Simulation summary

Formula; Case; Functional; Remark; K_VRH [GPa]; Hill-averaged shear modulus [GPa]
P42/nmc-phase Hf0.5Zr0.5O2 whose cation sites are 6.25% Tm and whose O sites are 1.56% vacant, the vacancies compensating the dopant; stress-free, one quasi-random Hf15Zr15Tm2O63 cell; r2SCAN+rVV10; not checked against measurements; 200; 73
HfO2:(Ca,Mo) in the polar Pca2₁ phase, on 3.12% and 3.12% of cation sites respectively; stress-free, one quasi-random Hf30CaMoO64 cell; LDA; not checked against measurements; 226; 115
Hf0.5Zr0.5O2:(Y,P) in the polar Pca2₁ phase, on 3.12% and 3.12% of cation sites respectively; stress-free, one quasi-random Hf15Zr15YPO64 cell; r2SCAN; not checked against measurements; 197; 98
tetragonal P42/nmc ZrO2 co-doped with Sc on 6.25% of cation sites and Cl on 3.12% of anion sites; stress-free, one quasi-random Zr30Sc2O62Cl2 cell; r2SCAN+rVV10; "not checked against measurements; the tetragonal cell is distorted, and is tetragonal only on average"; 177; 55
polar o-phase HfO2 (Pca2_1) doped with Mg on 3.12% of cation sites, with 1.56% of the O sites vacant for charge compensation and a further 1.56% vacant uncompensated; stress-free, one quasi-random Hf31MgO62 cell; r2SCAN; not checked against measurements; 212; 109
vacancy-compensated Ca-doped Pca2₁ Hf0.75Zr0.25O2, Ca on 6.25% of cation sites and vacancies on 3.12% of O sites; stress-free, one quasi-random Hf23Zr7Ca2O62 cell; HSE06; not checked against measurements; 205; 101
polar orthorhombic (Pca21) Hf0.5Zr0.5O2 with Y on 6.25% of the cation sites and W on 3.12% of the cation sites; stress-free, one quasi-random Zr15Hf14Y2WO64 cell; PBEsol; not checked against measurements; 204; 103
HfO2:(Ba,W) in the polar Pca2₁ phase, on 3.12% and 3.12% of cation sites respectively; stress-free, one quasi-random Hf30BaWO64 cell; r2SCAN; not checked against measurements; 186; 103
Pca2_1 HfO2:(La,Si) with 12.5% La and 6.25% Si on the cation sublattice and 3.12% charge-compensating V_O on the O sublattice; stress-free, one quasi-random Hf26La4Si2O62 cell; r2SCAN; not checked against measurements; 182; 69
vacancy-compensated K-doped Pca2₁ HfO2, K on 6.25% of cation sites and vacancies on 4.69% of O sites; stress-free, one quasi-random Hf30K2O61 cell; PBEsol; "not checked against measurements; the polar phase is strongly distorted"; 183; 86
vacancy-compensated Eu-doped Pca2₁ Hf0.5Zr0.5O2, Eu on 12.5% of cation sites and vacancies on 3.12% of O sites; stress-free, one quasi-random Hf14Zr14Eu4O62 cell; r2SCAN+rVV10; not checked against measurements; 205; 89
polar orthorhombic (Pca21) HfO2 with Se on 1.56% of the anion sites; stress-free, Hf32O63Se cell; PBEsol; not checked against measurements; 213; 107